Computed values

Calculations on WMoAsP (Pmm2, #25) (+4.5% uniaxial strain along [010]) with PBE yield a maximum first-shell bond length around tungsten of 2.620 Å and an average lateral strain of -1.747 %. Calculations on W2GeSi3 (Amm2) (+1% uniaxial strain along [100]) with PBE yield a maximum first-shell bond length around tungsten of 2.718 Å and an average lateral strain of -0.139 %. With PBE, we obtain for TiWO5 (Pmn21) (+0.5% biaxial strain in the (001) plane) a maximum first-shell bond length around tungsten of 2.204 Å and a perpendicular strain ε_⊥ along the (001) normal of -0.408 %. With PBE+D3(BJ), we obtain for W2MoReTe8 (Pm, #6) (+0.8% biaxial strain in the (001) plane) a maximum first-shell bond length around tungsten of 2.917 Å and a perpendicular strain ε_⊥ along the (001) normal of -1.275 %.